Formula & Case & Theory & Remark & Result \\
\hline
H/Al$_3$Sc(111) (Al/Sc termination, N precoverage 13.8 nm⁻²) & in-plane cell area 1.16 nm² & rev-vdW-DF2 & the surface itself rearranges; the layer rearranges into a lower form than its reference; the layer is metastable & shortest bond from adsorbate H to surface Al 1.78 Å \\
atomic H adsorbed on Al-terminated θ-CuAl2(001) precovered with 4.8 N(CH3)2 per nm² & in-plane cell area 1.46 nm² & rev-vdW-DF2 & the surface itself rearranges; the search may have missed a lower arrangement of the layer & shortest bond from adsorbate H to surface Al 1.69 Å; shortest bond from adsorbate H to surface Cu 1.80 Å \\
SiHMe3 adsorbed on bare α-Al2O3(0001) & coverage 0.73 × 10¹⁴ cm⁻², molecular state & r2SCAN+rVV10 & at best metastable, as a reacted form is lower in r2SCAN+rVV10 & shortest bond from adsorbate H to surface Al 1.79 Å; largest change in Si-H bond length on adsorption 0.050 Å; largest change in Si-C bond length on adsorption -0.019 Å \\